- AlIr3Pr2 [R-3m]: r2SCAN (remark: 4f levels left out) calculated VBM–CBM gap 0.00 eV
- cristobalite-type boron arsenate [I-4]: HSE06 calculated VBM–CBM gap 6.85 eV
- SnGe4O9 [C2]: DD-RSH-CAM with spin-orbit coupling calculated VBM–CBM gap 5.82 eV
- RhCd8Ag16Si7O32 [P1]: HSE06 calculated VBM–CBM gap 1.31 eV
- Mg16ZrTi7O32 [C2]: r²SCANh calculated VBM–CBM gap 4.96 eV
- CuNa3O2 [P4_2/mnm], start: r²SCAN: GW (G₀W₀@r²SCAN) calculated VBM–CBM gap 3.39 eV
- In4AsSe3 [I4/mmm]: r²SCAN+rVV10 calculated VBM–CBM gap 0.00 eV
- Ga3Zr10Sb3 [P-62m]: r²SCAN+rVV10 calculated VBM–CBM gap 0.00 eV
- InAlS3 [P61]: HSE06 calculated VBM–CBM gap 3.48 eV
- InSbSe [Pbam]: an optimally tuned hybrid with spin-orbit coupling calculated VBM–CBM gap 1.08 eV
- Sn3CrZn4P16O48 [P1]: HSE06 calculated VBM–CBM gap 4.00 eV
- Ga31SbO48 [P1]: r²SCANh calculated VBM–CBM gap 1.92 eV